DFT results

(101) surface of α-cristobalite SiO2 with 4.9 Q³ silanols per nm², reaction O-InMe2* + glycol → O-InMe(OCH2CH2OH)* + CH4 (co-reactant's ligand exchange; following O-H* + InMe3 → O-InMe2* + CH4; the grafted In is bonded to one O and one OH of the surface), calculated in a cell of 1.63 square nanometers / r2SCAN+rVV10 / lower bound on the imaginary frequency of the transition state 1141 cm-1
hydroxylated α-Al2O3(0001), with 15.3 bridging OH per nm², reaction O-AlH2(NMe3)* + H2O → O-AlH(OH)(NMe3)* + H2 (co-reactant's ligand exchange; following O-H* + AlH3(NMe3) → O-AlH2(NMe3)* + H2; the grafted Al is bonded to one O and one OH of the surface), calculated in a cell of 1.37 square nanometers / r2SCAN+rVV10 (remark: so low a frequency is only rough) / lower bound on the imaginary frequency of the transition state 179 cm-1